DFT results

ordered SrZr₀.₅Ti₀.₅O₃ [I4/m, #87]; GGA-PBEsol; calculated direct band gap 2.766 eV
ordered TiSi₀.₇₅Ge₀.₂₅ [P2/m, #10], neutral Ti-site vacancy (site 2 of 5), 32-atom cell; GGA-PBE; average outward movement of the atoms coordinating the defect site -0.044 Å; largest displacement of a host atom 0.153 Å
In7As2Sb5 [R3m]; PET-OMat-S (machine-learned potential); C44 14.60 GPa; Poisson's ratio from the Hill-averaged bulk and shear moduli 0.304; empirically predicted hardness HV 2.628 GPa
GaAlNAs [P3m1], (11-20) surface, 3.5 Å film; GGA-PBEsol; average nearest-neighbour interatomic distance 1.957 Å; geometric slab thickness excluding atomic radii 2.948 Å; separation of the closest pair of atoms 1.788 Å